Calculated properties

Calculations on a (100) superlattice of anatase TiO2 and SiO2 (2 and 2 cation planes in turn, stress-free, space group P2/m) with HSE06 on r²SCAN+rVV10 geometries (remark: not checked against measurements) yield a calculated VBM–CBM gap of 4.6 eV.